Ba6NiCu in P-31c, Zn substituting for Ni, 1 in 4 by HSE06 => substitution energy 0.0 eV
monoclinic Sr-Ir-Ga compound Sr₃Ir₂Ga₄ in C2/m by PBEsol => density of states within about 0.4 eV of the Fermi level 0.592 states/eV per atom
rhombohedral cadmium sulfide(11-20) surface in R3m, 10.3 Å thick by HSE06 => ionization potential 6.6 eV [lab value: CdS (P63mc): ionisation energy = 7.21 eV]
PtSnNb2S8 in Pm, sheet, 1 layer by HSE06 => work function 6.0 eV
Ni2AuIn4 in R-3m, (10-11) surface, 10.7 Å film by r2SCAN => density of states within about 0.2 eV of the Fermi level 0.433 states/eV per atom
Cu2CdGeTe4 in I-42m, Re substituting for Cd, 1 in 4 by AM05 (remark: doubtful) => net spin moment of the cell 0.448 μB, largest spin moment on one atom 0.228 μB
monoclinic Cd₃SeTe₂ in Cm, tellurium-site arsenic (site 3 of 4), 1 out of 12 by HSE06 => theoretical widest gap near the Fermi level 1.160 eV, theoretical gap between filled and empty levels 0.000 eV
monoclinic Co-Ag-Cu compound Co₂Ag₂Cu₃(001) surface in C2/m, 11.8 Å thick by r2SCAN => magnetic moment 0.5 μB/atom
tetragonal In₂AlPSb₂(100) surface in I-4m2, 4.4 Å thick by HISS+SOC => theoretical band gap 1.7 eV
rhombohedral CaLaAsSe(11-20) surface in R3m, 12.8 Å thick by PBEsol => electron affinity 3.2 eV
Pb8Se3Te5 in Pmm2, neutral Te vacancy (site 1 of 3), 32-atom cell, from the pure elements by HSE06 => formation energy 2.2 eV
Mg4Pt2Ag in R-3m, (10-11) surface, 11.5 Å film by PBEsol (remark: doubtful) => density of states within about 0.2 eV of the Fermi level 0.363 states/eV per atom
Pt3Cu4 in R3m, (11-20) surface, 5.3 Å film by HISS => work function 4.9 eV
VRh3 in Pm-3m by r2SCAN => density of states within about 0.4 eV of the Fermi level 0.671 states/eV per atom
Ga2AlN3 in Pm, neutral N vacancy (site 4 of 6), 48-atom cell, from the pure elements by LDA (remark: doubtful: it includes the strain energy of another functional's geometry) => formation energy 5.9 eV
HfSn2S6 in C2/m, sheet, 2 layers by LDA => electron affinity 5.9 eV
monoclinic AgAsO₃(110) surface in C2/m, 4.1 Å thick by PBEsol => electron affinity 4.7 eV
tetragonal Cu-Al compound Cu₅Al₄(110) surface in I4/mmm, 5.6 Å thick by r2SCAN+rVV10 (remark: doubtful: the k-mesh, or the interpolation on it, may be too coarse) => work function 4.4 eV
monoclinic BaSI(010) surface in C2/m, 12.7 Å thick by WC (remark: doubtful: it includes the strain energy of another functional's geometry) => surface energy 0.3 J/m2
trigonal silver aluminum sulfide in P3m1, silver-site cobalt, dopant: Co, 25% by r2SCAN => net spin moment of the cell 2 μB, largest spin moment on one atom 1.851 μB
rhombohedral potassium iridium sulfide (KIrS₂) in R3m by PBEsol => electron effective mass 0.42 m_e
NbMnPd14 in P4/mmm, neutral Pd vacancy (site 3 of 5), 32-atom cell, from the pure elements by r2SCAN+rVV10 => formation energy 1.8 eV
triclinic Sn₃Ge₂S₅Se₅ in P1, sulfur-site phosphorus (site 2 of 5), 1 out of 10 by optB88-vdW (remark: doubtful: it includes the strain energy of another functional's geometry) => substitution energy 1.8 eV
monoclinic ordered Na₀.₇₅Li₀.₂₅N₃ in C2/m by B3LYP => theoretical band gap 5.6 eV
palladium gold tin antimonide (PdAuSnSb), thin (11-20)-oriented layer, thickness ~8 Å, Si replacing the outermost Sn atoms by optPBE-vdW => work function 4.8 eV
monoclinic aluminum niobate, aluminum-site gold, 1 out of 6 by LDA => theoretical widest gap near the Fermi level 1.595 eV, theoretical gap between filled and empty levels 1.595 eV
SrIrIn4 in Pmma by PBEsol => volume 24 Å³/atom
Cr3Ir in Pm-3n by MS1 => density of states within about 0.4 eV of the Fermi level 1.262 states/eV per atom
monoclinic gold aluminum sulfide (AuAlS₂) in P2/c, (110) face, 9.4 Å thick by HSE06 => ionization potential 6.4 eV
monoclinic zirconium titanium germanide (Zr₂Ti₃Ge₄) in P2₁/c by r2SCAN+D3(BJ)-ATM => density of states within about 0.4 eV of the Fermi level 0.586 states/eV per atom
orthorhombic tungsten titanium molybdenum telluride (W₂TiMoTe₈) in Pmm2, neutral copper interstitial, cell size N_atoms = 24 by HSE06 => density of states within about 0.4 eV of the Fermi level 0.182 states/eV per atom
KHg2AlS4 in I222, neutral Hg-on-Al antisite, 32-atom cell by mBEEF => theoretical widest gap near the Fermi level 1.608 eV, theoretical gap between filled and empty levels 0.000 eV